Simulation summary

According to r2SCAN ΔSCF, the complex formed by an Al-for-Ti substitution and an O vacancy in tetragonal SrTiO3 (charge +1, on the O site with 2 Ti at 1.96 Å and 4 Sr at 2.76 Å, atom: O with 1 Al at 1.78 Å, 1 Ti at 1.93 Å and 4 Sr at 2.75 to 2.80 Å, 1.8 Å from the defect) (remark: such values missed their lab check) has an O 1s XPS chemical shift vs. the equivalent site in the defect-free crystal of 0.40 eV, an O 1s core-level binding energy shift relative to the average over O sites in the perfect crystal of 0.41 eV, an initial-state component of the oxygen 1s XPS chemical shift, referenced to the same crystallographic site in the defect-free host of -0.03 eV and a core-hole screening component of the oxygen 1s XPS chemical shift vs. the same crystallographic site in the defect-free crystal of 0.43 eV.